DFT results

Task: estimate the r2SCAN+rVV10 result for SnSF2 [#1].
Answer: computed band gap 0.46 eV

Task: estimate the r2SCAN+U result for Mg4MnV3(PO4)4(OH)F3 [#1].
Answer: density 3.13 g/cm³ and energy above competing phases 64 meV/atom

Q: What does r2SCAN+U+rVV10 give for NiNbF8 [#18]?
A: The volume is 11.7 Å³ per atom.

Q: What does DFT-r2SCAN give for Ca4Nd4Cu3Al2O16 [#139]?
A: The energy of formation is -2.88 eV per atom.

Task: estimate the DFT-PBEsol result for Ba9Nb5Mo7O36 [C2].
Answer: energy of formation -2.67 eV per atom

Task: estimate the DFT-r2SCAN result for CaAlSi4N7 [#186].
Answer: volume 10.2 Å³ per atom

Q: What does r2SCAN+rVV10 give for Sn2WO7 [#14]?
A: The volume is 11.8 Å³ per atom.

Task: estimate the DFT-r2SCAN result for Ag2Zn2O5 [Pna21].
Answer: energy of formation -0.71 eV per atom

Q: What does DFT-r2SCAN give for AuSn5Ge [#156] (spin-restricted)?
A: The volume is 29.9 Å³ per atom.

Q: What does DFT-r2SCAN give for InGeRuO6 [#163]?
A: The density is 6.42 g/cm³, the energy above competing phases is -10 meV/atom and the cohesive energy is 4.83 eV/atom.

Q: What does r2SCAN+rVV10 give for Ba4Au2BiSb [#123]?
A: The computed least direct gap is 1.08 eV.

Q: What does DFT-r2SCAN give for Hf2MoC3 [#164]?
A: The energy of formation is -0.71 eV per atom.